First-principles data

| Compound | Case | Method | Remark | Result |
|---|---|---|---|---|
| amorphous InGaZnO4 of low density (5.24 g/cm³) | Zn atom (bonded to 4 O at 1.96 to 2.00 Å), defect-free, quenched sample 2 | HSE06 on r2SCAN geometries | such values missed their lab check; a learned potential made the glass | quadrupole coupling C_Q of ⁶⁷Zn 26.4 MHz |
| methylated amorphous SiO2 (a model of SiOCH), with 2.8 Si-CH3 and 1.4 OH per nm², carrying the product of O-H* + RuCpEt(CO)2 → O-RuEt(CO)2* + CpH | H2 adsorbed, 1.45 nm² supercell | r2SCAN+rVV10 | one patch of a glass that a learned potential made; the adsorbed molecule has a nearly broken bond; the slab may have a lower form | shortest distance from the molecule's H to the surface's Ru 1.67 Å; elongation of the molecule's most stretched H-H bond on adsorption 24 %; net Bader charge of the adsorbed molecule 0.04 e |